Computed values

| compound | symmetry | system | method | remark | result |
|---|---|---|---|---|---|
| D8m pentamolybdenum trisilicide | - | relaxed using the r2SCAN functional | HSE06 + Boltzmann transport with a constant relaxation time | the same calculation in r2SCAN missed its lab check on Hall coefficients for a constant mean free path | initial slope dρ_H/dB of the ordinary Hall resistivity for B ∥ a at 295 K (negative if electron-like) -1.11 ×10⁻¹⁰ m³/C; ordinary Hall coefficient R0 in the low-field limit (T = 295 K, H ∥ c, negative for electrons) 3.79 ×10⁻¹⁰ m³/C; direction-averaged initial slope dρ_H/dB of the ordinary Hall resistivity at 295 K (negative if electron-like) 0.525 ×10⁻¹⁰ m³/C |
| rhombohedral In2Li3 | R-3m | relaxed using the r2SCAN functional | r2SCAN + spin-orbit coupling + Boltzmann transport with a constant relaxation time | the same calculation in r2SCAN missed its lab check on Hall coefficients for a constant mean free path | initial slope dρ_H/dB of the ordinary Hall resistivity for B ∥ a at 295 K (negative if electron-like) 1.73 ×10⁻¹⁰ m³/C; ordinary Hall coefficient R0 in the low-field limit (T = 295 K, H ∥ c, negative for electrons) 4.84 ×10⁻¹⁰ m³/C; direction-averaged initial slope dρ_H/dB of the ordinary Hall resistivity at 295 K (negative if electron-like) 2.77 ×10⁻¹⁰ m³/C |
| orthorhombic IrY3 | Pnma | at the r2SCAN equilibrium geometry, lattice constants ordered c < a < b | LAK + Boltzmann transport with a constant relaxation time | the same calculation in r2SCAN missed its lab check on Hall coefficients for a constant mean free path; a component's sign depends on the scattering that is assumed | initial slope dρ_H/dB of the ordinary Hall resistivity for B ∥ a at 295 K (negative if electron-like) 9.66 ×10⁻¹⁰ m³/C; ordinary Hall coefficient for B ∥ b and ωcτ ≪ 1 at 295 K (RH < 0 for electrons) -1.55 ×10⁻¹⁰ m³/C; ordinary Hall coefficient R0 in the low-field limit (T = 295 K, H ∥ c, negative for electrons) 10.7 ×10⁻¹⁰ m³/C; direction-averaged initial slope dρ_H/dB of the ordinary Hall resistivity at 295 K (negative if electron-like) 6.28 ×10⁻¹⁰ m³/C |
| orthorhombic barium metal | Cmcm | r2SCAN-optimized geometry with lattice parameters a < c < b | LAK + Boltzmann transport with a constant relaxation time | the same calculation in r2SCAN missed its lab check on Hall coefficients for a constant mean free path; the structure isn't fully relaxed; the lattice has imaginary phonons at 295 K in one or more functionals | initial slope dρ_H/dB of the ordinary Hall resistivity for B ∥ a at 295 K (negative if electron-like) 4.46 ×10⁻¹⁰ m³/C; ordinary Hall coefficient for B ∥ b and ωcτ ≪ 1 at 295 K (RH < 0 for electrons) 4.87 ×10⁻¹⁰ m³/C; ordinary Hall coefficient R0 in the low-field limit (T = 295 K, H ∥ c, negative for electrons) 26.2 ×10⁻¹⁰ m³/C; direction-averaged initial slope dρ_H/dB of the ordinary Hall resistivity at 295 K (negative if electron-like) 11.8 ×10⁻¹⁰ m³/C |
| orthorhombic V2Nb4Si5 | Ibam | at the r2SCAN equilibrium geometry, lattice constants ordered c < a < b | PBEsol + Boltzmann transport with a constant mean free path | the same calculation in r2SCAN missed its lab check; a component's sign depends on the scattering that is assumed | initial slope dρ_H/dB of the ordinary Hall resistivity for B ∥ a at 295 K (negative if electron-like) -3.27 ×10⁻¹⁰ m³/C; ordinary Hall coefficient for B ∥ b and ωcτ ≪ 1 at 295 K (RH < 0 for electrons) -2.05 ×10⁻¹⁰ m³/C; ordinary Hall coefficient R0 in the low-field limit (T = 295 K, H ∥ c, negative for electrons) -1.56 ×10⁻¹⁰ m³/C; direction-averaged initial slope dρ_H/dB of the ordinary Hall resistivity at 295 K (negative if electron-like) -2.29 ×10⁻¹⁰ m³/C |
| Au2InGa2 | P63/mmc | r2SCAN structure | LAK + Boltzmann transport with a constant relaxation time | the same calculation in r2SCAN missed its lab check on Hall coefficients for a constant mean free path | initial slope dρ_H/dB of the ordinary Hall resistivity for B ∥ a at 295 K (negative if electron-like) 0.404 ×10⁻¹⁰ m³/C; ordinary Hall coefficient R0 in the low-field limit (T = 295 K, H ∥ c, negative for electrons) 1.85 ×10⁻¹⁰ m³/C; direction-averaged initial slope dρ_H/dB of the ordinary Hall resistivity at 295 K (negative if electron-like) 0.886 ×10⁻¹⁰ m³/C |
| orthorhombic SnNi3 | Pmmn | r2SCAN-optimized geometry with lattice parameters a < c < b | HSE06 + Boltzmann transport with a constant mean free path | the same calculation in r2SCAN missed its lab check; the mean Hall coefficient's sign depends on the scattering that is assumed | initial slope dρ_H/dB of the ordinary Hall resistivity for B ∥ a at 295 K (negative if electron-like) 0.015 ×10⁻¹⁰ m³/C; ordinary Hall coefficient for B ∥ b and ωcτ ≪ 1 at 295 K (RH < 0 for electrons) -1.49 ×10⁻¹⁰ m³/C; ordinary Hall coefficient R0 in the low-field limit (T = 295 K, H ∥ c, negative for electrons) 0.434 ×10⁻¹⁰ m³/C; direction-averaged initial slope dρ_H/dB of the ordinary Hall resistivity at 295 K (negative if electron-like) -0.346 ×10⁻¹⁰ m³/C |
| SnP3 | R-3m | - | r2SCAN + Boltzmann transport with electron-phonon scattering | this method missed its lab check on Hall coefficients for a constant mean free path | initial slope dρ_H/dB of the ordinary Hall resistivity for B ∥ a at 295 K (negative if electron-like) -10.2 ×10⁻¹⁰ m³/C; ordinary Hall coefficient R0 in the low-field limit (T = 295 K, H ∥ c, negative for electrons) -6.88 ×10⁻¹⁰ m³/C; direction-averaged initial slope dρ_H/dB of the ordinary Hall resistivity at 295 K (negative if electron-like) -9.09 ×10⁻¹⁰ m³/C; phonon-limited Hall mobility at 295 K from direction-averaged transport coefficients 34 cm²/Vs |
| tetragonal Tl2Hg2Ba | P4_2/mnm | relaxed using the r2SCAN functional | r2SCAN + spin-orbit coupling + Boltzmann transport with a constant relaxation time | the same calculation in r2SCAN missed its lab check on Hall coefficients for a constant mean free path; the mean Hall coefficient's sign depends on the scattering that is assumed | initial slope dρ_H/dB of the ordinary Hall resistivity for B ∥ a at 295 K (negative if electron-like) -3.08 ×10⁻¹⁰ m³/C; ordinary Hall coefficient R0 in the low-field limit (T = 295 K, H ∥ c, negative for electrons) 11.0 ×10⁻¹⁰ m³/C; direction-averaged initial slope dρ_H/dB of the ordinary Hall resistivity at 295 K (negative if electron-like) 1.62 ×10⁻¹⁰ m³/C |
| LuNi2B2C | I4/mmm | r2SCAN structure | LAK + Boltzmann transport with a constant relaxation time | the same calculation in r2SCAN missed its lab check on Hall coefficients for a constant mean free path | initial slope dρ_H/dB of the ordinary Hall resistivity for B ∥ a at 295 K (negative if electron-like) -1.47 ×10⁻¹⁰ m³/C; ordinary Hall coefficient R0 in the low-field limit (T = 295 K, H ∥ c, negative for electrons) -1.42 ×10⁻¹⁰ m³/C; direction-averaged initial slope dρ_H/dB of the ordinary Hall resistivity at 295 K (negative if electron-like) -1.45 ×10⁻¹⁰ m³/C |
| rhombohedral ScHCl | R-3m | relaxed using the r2SCAN functional | r2SCAN + Boltzmann transport with a constant relaxation time | this method missed its lab check on Hall coefficients for a constant mean free path; without dispersion, so weakly bound layers or chains may lie too far apart; a component's sign depends on the scattering that is assumed; so anisotropic that a polycrystal's value can lie far from the mean; numerically unsure, as it hardly conducts in one direction | initial slope dρ_H/dB of the ordinary Hall resistivity for B ∥ a at 295 K (negative if electron-like) -36.8 ×10⁻¹⁰ m³/C; ordinary Hall coefficient R0 in the low-field limit (T = 295 K, H ∥ c, negative for electrons) 32.8 ×10⁻¹⁰ m³/C; direction-averaged initial slope dρ_H/dB of the ordinary Hall resistivity at 295 K (negative if electron-like) -13.6 ×10⁻¹⁰ m³/C |
| monoclinic Sn8Ba3Li4 | C2/m | r2SCAN-relaxed structure, b < c < a | HSE06 + Boltzmann transport with a constant relaxation time | the same calculation in r2SCAN missed its lab check on Hall coefficients for a constant mean free path; a component's sign depends on the scattering that is assumed; so anisotropic that a polycrystal's value can lie far from the mean | direction-averaged initial slope dρ_H/dB of the ordinary Hall resistivity at 295 K (negative if electron-like) -18.1 ×10⁻¹⁰ m³/C |
| NaPb3 | Pm-3m | - | RPBE + Boltzmann transport with electron-phonon scattering | the same calculation in r2SCAN missed its lab check on Hall coefficients for a constant mean free path | low-field Hall coefficient R0 at T = 295 K -0.803 ×10⁻¹⁰ m³/C; lattice-scattering-limited Hall mobility at 295 K 2.3 cm²/Vs |
| orthorhombic CuY2Ge6 | Amm2 | crystal structure from r2SCAN, cell edges b, a, c in order of increasing length | HSE06 + Boltzmann transport with a constant relaxation time | the same calculation in r2SCAN missed its lab check on Hall coefficients for a constant mean free path | initial slope dρ_H/dB of the ordinary Hall resistivity for B ∥ a at 295 K (negative if electron-like) 3.33 ×10⁻¹⁰ m³/C; ordinary Hall coefficient for B ∥ b and ωcτ ≪ 1 at 295 K (RH < 0 for electrons) 9.17 ×10⁻¹⁰ m³/C; ordinary Hall coefficient R0 in the low-field limit (T = 295 K, H ∥ c, negative for electrons) 2.51 ×10⁻¹⁰ m³/C; direction-averaged initial slope dρ_H/dB of the ordinary Hall resistivity at 295 K (negative if electron-like) 5.00 ×10⁻¹⁰ m³/C |
| tetragonal Os2LuSi2 | I4/mmm | relaxed using the r2SCAN functional | r2SCAN + Boltzmann transport with a constant mean free path | this method missed its lab check | initial slope dρ_H/dB of the ordinary Hall resistivity for B ∥ a at 295 K (negative if electron-like) 1.71 ×10⁻¹⁰ m³/C; ordinary Hall coefficient R0 in the low-field limit (T = 295 K, H ∥ c, negative for electrons) 2.54 ×10⁻¹⁰ m³/C; direction-averaged initial slope dρ_H/dB of the ordinary Hall resistivity at 295 K (negative if electron-like) 1.99 ×10⁻¹⁰ m³/C |
| LuPdAl | P-62m | r2SCAN structure | r2SCAN + spin-orbit coupling + Boltzmann transport with a constant relaxation time | the same calculation in r2SCAN missed its lab check on Hall coefficients for a constant mean free path; so anisotropic that a polycrystal's value can lie far from the mean | initial slope dρ_H/dB of the ordinary Hall resistivity for B ∥ a at 295 K (negative if electron-like) 2.29 ×10⁻¹⁰ m³/C; ordinary Hall coefficient R0 in the low-field limit (T = 295 K, H ∥ c, negative for electrons) 1.56 ×10⁻¹⁰ m³/C; direction-averaged initial slope dρ_H/dB of the ordinary Hall resistivity at 295 K (negative if electron-like) 2.05 ×10⁻¹⁰ m³/C |